Q: What does r2SCAN meta-GGA give for GeO8Ti3 in C222?
A: The thermal expansion coefficient along the a axis at 300 K is 3.5 ×10⁻⁶ K⁻¹, the b-axis CTE at 300 K is 6.8 ×10⁻⁶ K⁻¹ and the c-axis CTE at 300 K is 4.1 ×10⁻⁶ K⁻¹.

Q: What does r2SCAN meta-GGA give for the cobalt aluminum silicide Co2AlSi2 in P-3m1?
A: The thermal expansion coefficient along the a axis at 300 K is 12.0 ×10⁻⁶ K⁻¹, the b-axis CTE at 300 K is 12.0 ×10⁻⁶ K⁻¹ and the c-axis CTE at 300 K is 3.8 ×10⁻⁶ K⁻¹.

Q: What does r2SCAN meta-GGA give for the Ti-Al compound TiAl3 in I4/mmm?
A: The thermal expansion coefficient along the a axis at 300 K is 9.7 ×10⁻⁶ K⁻¹, the b-axis CTE at 300 K is 9.7 ×10⁻⁶ K⁻¹ and the c-axis CTE at 300 K is 11.6 ×10⁻⁶ K⁻¹.

Task: estimate the r2SCAN meta-GGA result for hexagonal Li2O2.
Answer: thermal expansion coefficient along the a axis at 300 K 28.0 ×10⁻⁶ K⁻¹, b-axis CTE at 300 K 28.0 ×10⁻⁶ K⁻¹ and c-axis CTE at 300 K 23.0 ×10⁻⁶ K⁻¹

Experimentally, Cu2GeS3 (cubic, F-43m) has a linear thermal expansion coefficient of 7.2 10⁻⁶/K (300 K, high-temperature allotrope).
Task: estimate the r2SCAN meta-GGA result for Cu2GeS3 in Imm2.
Answer: thermal expansion coefficient along the a axis at 300 K 13.2 ×10⁻⁶ K⁻¹, b-axis CTE at 300 K 10.7 ×10⁻⁶ K⁻¹ and c-axis CTE at 300 K 11.2 ×10⁻⁶ K⁻¹

Task: estimate the r2SCAN meta-GGA result for PbTi3O7 in P21/m.
Answer: thermal expansion coefficient along the a axis at 300 K 6.7 ×10⁻⁶ K⁻¹, b-axis CTE at 300 K 9.5 ×10⁻⁶ K⁻¹ and c-axis CTE at 300 K 11.9 ×10⁻⁶ K⁻¹

Q: What does r²SCAN+rVV10 give for ordered ZnTe0.5Se0.5 in P-4m2?
A: The thermal expansion coefficient along the a axis at 300 K is 8.5 ×10⁻⁶ K⁻¹, the b-axis CTE at 300 K is 8.5 ×10⁻⁶ K⁻¹ and the c-axis CTE at 300 K is 7.2 ×10⁻⁶ K⁻¹.

Q: What does r2SCAN meta-GGA give for the strontium iridium oxide Sr4IrO6 in R-3c?
A: The thermal expansion coefficient along the a axis at 300 K is 12.3 ×10⁻⁶ K⁻¹, the b-axis CTE at 300 K is 12.3 ×10⁻⁶ K⁻¹ and the c-axis CTE at 300 K is 12.9 ×10⁻⁶ K⁻¹.